DFT results

[PBEsol] La2AlInGeSi (Imm2), -0.75% uniaxial strain along [100]: unit cell dimension a = 4.274 Å, length of lattice vector b = 4.411 Å, unit-cell edge length c = 15.07 Å, density = 6.083 g/cm3, average nearest-neighbour interatomic distance = 2.724 Å, d_min(Al–first shell) = 2.429 Å
[GFN1-xTB (tight binding)] TiO2 (Fd-3m), -2.25% biaxial strain in the (110) plane: strain energy = 6.024 meV per atom, average of the two in-plane principal stresses (tension taken as positive) = -2.003 GPa
[PET-MAD-S 1.6 (machine-learned potential)] Hf2Mo2C3N (R3m): B_0 = 263 GPa
[SCAN] Mg4Se3Te (Cm) (remark: doubtful: it includes the strain energy of another functional's geometry): heat of formation = -1.3 eV per atom